Simulation summary

## Li2AgF3 (C2/m)
GGA-PBE results
smallest separation between any silver atom and another atom: 2.445 Å

## β-silver telluride
GGA-PBEsol results
smallest separation between any silver atom and another atom: 2.816 Å

## MgAg₂ (C2/m)
GGA-PBE results
smallest separation between any silver atom and another atom: 2.877 Å